Computed values

Formula	Symmetry	System	Method	Remark	Result
LiTi₂Se₄	#227	-	MACE-MPA-0 (machine-learned potential)	-	shear modulus (VRH average) 15.26 GPa; VRH-averaged elastic modulus E 41.00 GPa; elastic constant C11 55.99 GPa; elastic constant C12 37.45 GPa; elastic constant C44 21.31 GPa
half-Heusler ScPtSb	-	-	PET-OMAD-S (machine-learned potential)	-	shear modulus (VRH average) 53.20 GPa; VRH-averaged elastic modulus E 137.5 GPa; elastic constant C11 166.3 GPa; elastic constant C12 82.16 GPa; elastic constant C44 62.27 GPa; Poisson's ratio (Hill) 0.292
BaSnHf₂O₆	#25	-	DFT (r2SCAN)	doubtful: the cell is unstable against strain in DFT	shear modulus (VRH average) 76.10 GPa; VRH-averaged elastic modulus E 196.4 GPa; Poisson's ratio (Hill) 0.291; polycrystalline longitudinal sound velocity 5.594 km s⁻¹; polycrystalline transverse sound velocity 3.039 km s⁻¹; Debye temperature from elastic constants 416.0 K
CaZrC₄	#2	P-1-ordered, unlike-pair fraction 50%	PET-OMat-S (machine-learned potential)	-	shear modulus (VRH average) 44.58 GPa; VRH-averaged elastic modulus E 116.7 GPa; largest normal-mode wavenumber at the simulation cell's Brillouin-zone center 1644 cm⁻¹; ΔE vs. C2/m order -0.468 meV atom⁻¹; Poisson's ratio (Hill) 0.309; polycrystalline longitudinal sound velocity 6.522 km s⁻¹